Calculated properties

[r2SCAN+rVV10] clean Si(001)-(2×1) surface, εxx = εyy = −3.0%, neutral Te atom on Si's site, 2.22 nm² surface cell: ⟨d(Te–host)⟩ for Te in atomic layer 2 = 2.62 Å, mean Te–host bond length in the third atomic layer (between the dimer rows) = 2.64 Å, mean Te–host bond length in the fourth atomic layer (between the dimer rows) = 2.63 Å, mean bond length ⟨d(Te–host)⟩ for Te at a site in the 6th atomic layer = 2.59 Å, d̄(Te–host), ninth layer = 2.60 Å
[r2SCAN+rVV10] (2×1) phase of H-covered Ge(001), neutral Te atom on Ge's site, 1.28 nm² surface cell: ⟨d(Te–host)⟩ for Te in atomic layer 2 = 2.77 Å, mean Te–host bond length in the third atomic layer (between the dimer rows) = 2.75 Å, mean Te–host bond length in the fourth atomic layer (between the dimer rows) = 2.75 Å, ⟨d(Te–host)⟩, layer 4, under a dimer row = 2.70 Å, mean bond length ⟨d(Te–host)⟩ for Te at a site in the 6th atomic layer = 2.73 Å, d̄(Te–host), ninth layer = 2.73 Å